Simulation summary

compound & symmetry & system & method & remark & result \\
\hline
InGaZnO4 & P2/m & Co on Ga's site, Ga and Zn ordered in rows, charge +1, spin 3/2, about Cs symmetry & HSE06 & the ground state is unsure & total cobalt spin population 2.53 electrons; total gallium spin population 0.01 electrons; total indium spin population 0.00 electrons; total oxygen spin population 0.43 electrons; total zinc spin population 0.03 electrons \\
OH-terminated α-cristobalite SiO$_2$(101) with 4.9 single Si-OH groups per nm² & - & band of the rock of CH3 bonded to N (the 2nd highest in wavenumber of 4 such; one mode per cell) at the reacting site after the step O-H* + SiMe2(NMe2)2 → O-SiMe2(NMe2)* + HNMe2, supercell cross-section 1.6 nm² & r2SCAN+rVV10 & not checked against measurements; the product may have lower forms & IR intensity per cell with the field normal to the surface 5.1 km/mol \\